Computed values

cubic LiAu (space group Pm-3m, #221), same cell size and shape as PdLi; LDA; calculated band gap 0.00 eV